Simulation summary

amine-functionalized monoclinic HfO2(001) bearing 3.8 bridging NH2 and 3.8 bridging OH groups per square nanometer, surface Hf atom (bonded to 5 O and N, and to O of the adsorbate; 1.2 Å below the adsorbate-free surface's top heavy atom) beside intact adsorbed iPrOH, θ = 0.95 nm⁻² by HSE06 ΔSCF on r2SCAN+rVV10 geometries (remark: its lab check passed, but had no case like this; the surface is metastable, as it has a lower form; less sure for a transition metal in a compound) => XPS chemical shift of Hf 4f7/2 from the substrate component -0.14 eV